DFT results

According to optB88-vdW//rev-vdW-DF2, H loss from CH3CHC* to give CH2CHC* and H* on Si-terminated C49-TiSi2(021) (a axis shortest, b axis longest) (remark: not checked against measurements) has a reaction energy for separately adsorbed reactants and products of -0.15 eV.

According to rev-vdW-DF2, the reaction Ru(EtCp)(dmpd)* → Ru(EtCp)* + dmpd* on Ru(0001) (dmpd: 2,4-dimethylpentadienyl) (remark: this method puts whole depositions too far uphill; an adsorbed state has a lower form, perhaps behind a barrier) has a reaction energy for separately adsorbed reactants and products of -2.82 eV.

At the r²SCAN+rVV10//rev-vdW-DF2 level, H2* → 2 H* on CH2CHCH2-precovered Rh(111) (2.0 CH2CHCH2/nm²) (1.01 nm² cell) (remark: not checked against measurements; it may split as it lands; the slab's lower magnetic state isn't used) shows a reaction energy for separately adsorbed reactants and products of -0.69 eV.

According to optB88-vdW//rev-vdW-DF2, the reaction Al(CH3)2* + ScCl3* → Al(CH3)2Cl* + ScCl2* on Al/Sc-terminated Al3Sc(111) (remark: this method puts whole depositions too far uphill) has a reaction energy for separately adsorbed reactants and products of 0.80 eV.

At the HSE06-D3(BJ)//r²SCAN+rVV10 level, the reaction Ru(EtCp)* + H2 → RuH* + EtCpH on methylated amorphous SiO2 (a model of SiOCH), with 2.8 Si-CH3 and 1.4 OH per nm², carrying the product of O-H* + Ru(EtCp)(dmpd) → O-Ru(EtCp)* + Hdmpd (1.45 nm² cell) (remark: not checked against measurements; one patch of a glass that a learned potential made; the precursor's own reaction is doubtful; the slab may have a lower form) shows a reaction energy including product desorption, relative to the separated reactants, with the surface annealed of 2.78 eV.

At the rev-vdW-DF2//r²SCAN+rVV10 level, the reaction [C5H7O2]* + MoCl5 → Cl* + [C5H7O2]MoCl4* at a full inhibitor layer of acetylacetone (enol) (bound by Hacac → C5H7O2* + ½ H2; 3.3 per nm²) on bare molybdenum(110) (1.54 nm² cell) (remark: not checked against measurements) shows a ΔE_rxn (separated reactants → adsorbed products) of -1.19 eV.

At the rev-vdW-DF2 level, the reaction WO2F2* → WO2F* + F* on Si-terminated tetragonal WSi2(112) (remark: this method puts whole depositions too far uphill) shows a reaction energy for separately adsorbed reactants and products of -0.84 eV.

According to rev-vdW-DF2, COOH* dissociation to CO* + OH* on Si-terminated MoSi2(112) (tetragonal phase) (remark: not checked against measurements) has a reaction energy for separately adsorbed reactants and products of -0.80 eV.

At the optB88-vdW//rev-vdW-DF2 level, the reaction Ir(PF3)* → Ir* + PF3* on Ir(111) (remark: this method puts whole depositions too far uphill) shows a reaction energy for separately adsorbed reactants and products of -0.03 eV.

At the rev-vdW-DF2 level, BN* dissociation to B* and N* on the Si-terminated NbSi2(10-12) surface (remark: not checked against measurements; the surface itself rearranges) shows a reaction energy for separately adsorbed reactants and products of -0.08 eV.

According to RPBE//rev-vdW-DF2, the dissociation step *CH2N(CH2)CH2C(CH2)O → *CH2C(CH2)O + *CH2NCH2 on the (111) facet of Cu (remark: not checked against measurements) has a reaction energy for separately adsorbed reactants and products of 0.12 eV.

At the RPBE//rev-vdW-DF2 level, the reaction Ni(CH2CHCH2)2* → Ni(CH2CHCH2)(CH2CHCH)* + H* on Si-terminated NiSi2(111) (remark: this method puts whole depositions too far uphill) shows a reaction energy for separately adsorbed reactants and products of 0.18 eV.

At the RPBE//rev-vdW-DF2 level, the dissociation step *CHCO → *CH + *CO on the (111) facet of Pt (remark: not checked against measurements) shows a reaction energy for separately adsorbed reactants and products of -0.95 eV.

At the rev-vdW-DF2 level, the Co(0001) surface reaction H* + ZnCl* → HCl* + Zn* (remark: this method puts whole depositions too far uphill) shows a reaction energy for separately adsorbed reactants and products of 1.51 eV.

At the optB88-vdW//r²SCAN+rVV10 level, the reaction Si2Cl6 → Si2Cl5* + Cl* at a full inhibitor layer of (dimethylamino)trimethylsilane (bound by SiMe3(NMe2) → SiC5H14N* + ½ H2; 2.0 per nm²) on bare tungsten(110) (1.48 nm² cell) (remark: not checked against measurements; other bonds change too; the inhibitors move aside, over an unknown barrier) shows a ΔE_rxn (separated reactants → adsorbed products) of -3.18 eV.

At the HSE06-D3(BJ)//r²SCAN+rVV10 level, the reaction [C4H7O2]* + HfCl4 → Cl* + [C4H7O2]HfCl3 at a full inhibitor layer of butanoic acid (bound by nPrCOOH + NH2* → C4H7O2* + NH3; 4.3 per nm²) on amorphous Si3N4 with 4.3 NH2 and 4.3 NH per 100 Å² of surface (1.16 nm² cell) (remark: not checked against measurements; its edge-sharing tetrahedra may be unusually reactive; one patch of a glass that a learned potential made; the slab has a lower form) shows a ΔE_rxn (separated reactants → adsorbed products) of 0.39 eV.

At the optB88-vdW//rev-vdW-DF2 level, the reaction BC* → B* + C* on Al-terminated θ-CuAl2(001) (remark: not checked against measurements) shows a reaction energy for separately adsorbed reactants and products of 0.59 eV.

At the HSE06-D3(BJ)//r²SCAN+rVV10 level, the reaction O-H* + MoCl5 → O-MoCl4* + HCl at a full inhibitor layer of methanethiol (bound by MeSH + OH* → CH3S* + H2O; 4.5 per nm²), less one molecule per cell, on amorphous Al2O3 with 7.2 OH per nm² (1.11 nm² cell) (remark: not checked against measurements; one patch of a glass that a learned potential made; the slab has a lower form) shows an overall reaction energy, separated reactants to separated products of -0.67 eV.

According to RPBE//r²SCAN+rVV10, the ligand transfer F* + Si(CH3)4 → CH3* + SiF(CH3)3, which hands CH3 to a top La atom (originally bonded to 9 F) on LaF3(0001) (1.33 nm² cell) (remark: not checked against measurements; other bonds change too) has an overall reaction energy, separated reactants to separated products of 1.51 eV and a ΔE from separated reactants to adsorbed products, prior to desorption of 2.34 eV.

According to RPBE//r²SCAN+rVV10, the ligand transfer F* + Hhfac → hfac* + HF, which hands hfac to a top Y atom (originally bonded to 8 F) on YF3(010) (1.66 nm² cell) (remark: not checked against measurements; the product has a lower form) has an overall reaction energy, separated reactants to separated products of 1.13 eV and a desorption energy of the product molecule of 0.33 eV.

At the r²SCAN+rVV10 level, the reaction RuCp2 → Ru(C5H5)* + C5H5* (RuCp2 = bis(cyclopentadienyl)ruthenium) on amorphous HfO2 with 6.7 OH per nm² (1.19 nm² cell) (remark: not checked against measurements; one patch of a glass that a learned potential made) shows a ΔE_rxn (separated reactants → adsorbed products) of 0.93 eV.

At the optB88-vdW//rev-vdW-DF2 level, the reaction of surface-bound Mo(NH2)F5 with one hydrogen adatom that leaves Mo(NH2)F4 and HF adsorbed on the Mo/N-terminated (001) face of beta-phase Mo2N (remark: this method puts whole depositions too far uphill) shows a reaction energy for separately adsorbed reactants and products of -0.71 eV.

According to RPBE//rev-vdW-DF2, the reaction SiHI3* → SiHI2* + I* on Si-terminated ZrSi2(021) (axes c < a < b) (remark: not checked against measurements) has a reaction energy for separately adsorbed reactants and products of -1.94 eV.

At the PBE0-D3(BJ) on r²SCAN+rVV10 geometries level, the reaction Si-O + H2 → Si-H + H-O of one molecule with one Si-O bond in HfSiO4 glass (at one 1.59 Å bond picked for a low transition state, with the attacked Si bonded to 4 O, and the leaving O to 1 Si and 1 Hf at an angle of 103° to the bond) (remark: the same calculation in r2SCAN+rVV10 missed its lab check on reaction energies; a learned potential made the glass; other bonds change too; the search is unsure in glasses with a metal; the attacked bond doesn't fully break) shows an energy of the product minus that of the free molecule plus the empty glass of 0.41 eV.